First-principles data

rVV10 gives S substituting for Br (SBr) (next to 1 Cr and 2 Cu) in CuCrBr4 [P2/m] (1 out of 16) a ΔE_sub of 0.54 eV.

r²SCAN+rVV10 gives Pt3SeS5 [P3m1] an average DOS within approximately ±0.4 eV of the Fermi level of 0.054 states/eV per atom.

DFT (PBE) predicts that a neutral vacancy on the Ba sublattice (VBa) (4-fold site) in Ba3Au2 [R-3] (30-atom supercell) has an average DOS within approximately ±0.4 eV of the Fermi level of 0.744 states/eV per atom.

DFT (r2SCAN) predicts that a sheet of cadmium(II) iodide (CdI2) (biaxially strained in-plane by +2.25%) has an ionisation energy of 6.74 eV.